Simulation summary

formula	symmetry	method	result	experiment
Al2AsP	P-4m2	HSE06	computed smallest direct band-gap energy E_g,dir 2.12 eV	-
BiTeS	C2/m	HSE06	computed smallest direct band-gap energy E_g,dir 0.91 eV; computed fundamental gap including spin–orbit effects 0.00 eV	-
strontium vanadium oxide Sr2V3O9	Cc	HSE06	computed smallest direct band-gap energy E_g,dir 3.15 eV; computed fundamental gap including spin–orbit effects 3.13 eV	-
stannite-type copper cadmium tin selenide	-	HSE06	computed smallest direct band-gap energy E_g,dir 0.61 eV; computed fundamental gap including spin–orbit effects 0.54 eV	band gap 0.94 eV (stannite, 300 K, direct, average or recommended value), band gap 0.9 eV